Calculated properties

Within PBEsol on r2SCAN+rVV10 geometries, wurtzite Al<sub>0.833</sub>Lu<sub>0.167</sub>N, 180° domain wall, (11-20) wall plane (armchair domain wall, single random-alloy snapshot (240 sites)) (remark: not checked against measurements; the path didn't fully converge) is found to have a mean E<sub>b</sub> for domain wall motion by one step, wall kept flat of 229 mJ/m².